Calculated properties

Mo₃Pt₃Co₂ (space group Pmm2, No. 25), in the unit cell of Mo₃Ru₃Co₂ | DFT (r2SCAN) | density of states within about 0.2 eV of the Fermi level 0.750 states/eV per atom | spin polarisation near the Fermi level -14.20 % | largest spin moment on one atom 1.704 μB